Computed values

α-quartz SiO2(0001) with 9.7 F per nm², etch step (*O)SiF3 + H(g) → *O• + SiHF3(g) (H• breaking the last Si-O back bond, from the Si side; once the site has reacted with 1 HF), 1.44 nm² cell | RPBE//r2SCAN+rVV10 (remark: not checked against measurements) | adsorption energy before reaction (negative if bound) 0.03 eV | reaction energy (from the separated reactants to the separated products) 0.99 eV | reaction energy (from the separated reactants to the adsorbed products, before desorption) 1.17 eV | desorption energy of the gaseous product -0.18 eV
adsorbate-free In0.5Ga0.5As(110), etch step *AsH + HCl(g) → Cl (on 1 In) + *AsH-H (HCl splitting its H-Cl bond; once the site has reacted with 1 HCl), 1.46 nm² cell | r2SCAN+rVV10 (remark: not checked against measurements; the alloy is an ordered stand-in) | adsorption energy before reaction (negative if bound) -0.81 eV | reaction energy (from the separated reactants to the product) -0.46 eV